Simulation summary

r²SCAN predicts that the (100) surface of Pd7InGe2 in I4/mmm (4.0 Å film) has a WF of 4.70 eV.

HSE predicts that C14 Laves phase Cr2Ti (10-10) (8.4 Å thick film) has a WF of 3.87 eV.

HISS+SOC gives a film with its surfaces parallel to the (010) planes of Al4AuBa2Pt (~8 Å thick, indexed on the ordered crystal's axes, outermost Al replaced by Ga) a WF of 3.78 eV.

HSEsol gives a film with its surfaces parallel to the (110) planes of Ru2Ti3W (~9 Å thick) (remark: doubtful: this k-mesh is coarse for a metal) a WF of 4.72 eV.

r²SCAN predicts that tetragonal IrPtRh2 (110) in P4/mmm, #123 (7.6 Å thick film) has a WF of 5.41 eV.

GGA-PBEsol predicts that a film with its surfaces parallel to the (10-10) planes of CuRh3Ti2 (around 7 Å thick, {211} surface in the parent cubic setting, substitutional Ag on the outermost Cu sites) has a WF of 4.16 eV.

GGA-PBEsol predicts that a film with its surfaces parallel to the (100) planes of La2Se5Sn (~12 Å thick, indexed on the ordered crystal's axes) (remark: doubtful) has a WF of 5.25 eV.

r2SCAN+rVV10 gives orthorhombic AlCo3Mn2 (100) in Cmmm, #65 (7.9 Å thick film) a WF of 4.57 eV.

GGA-PBEsol predicts that L21 AlCu2Ti (110) (8.4 Å thick film) has a WF of 4.60 eV.

r²SCAN gives a (010) film of Hf2S3 (about 11 Å thick, with O for the outermost S) a WF of 3.10 eV.

r2SCAN+rVV10 gives orthorhombic Co4Ni3 (100) in Immm, #71 (4.9 Å thick film) a WF of 4.59 eV.

HSE gives rhombohedral AgPt4 (10-11) in R-3m, #166 (9.5 Å thick film) a WF of 5.28 eV.